Calculated properties

Crystal & Symmetry & Case & Method & Remark & Substitutional energy [eV] \\
\hline
orthorhombic Ca$_{2}$Cu$_{4}$PtGe$_{3}$ & C222 & germanium-site silicon ($\mathrm{Si_{Ge}}$) (4-fold site), 1 in every 9 substituted & HSE & - & 0.0 \\
CaP & P-62m & Sb substituting for P (site 2 of 2), 1 in 36 & HSE & - & 0.8 \\
triclinic TaNb$_{5}$AsP$_{5}$ & P1 & arsenic-site selenium ($\mathrm{Se_{As}}$), 1 in every 4 substituted & r²SCAN+SOC & doubtful: it includes the strain energy of another functional's geometry & -0.2 \\
211 MAX phase V$_{2}$AlC & - & vanadium-site tungsten ($\mathrm{W_{V}}$), 1 in every 16 substituted & r²SCAN+SOC & doubtful: it includes the strain energy of another functional's geometry & 1.0 \\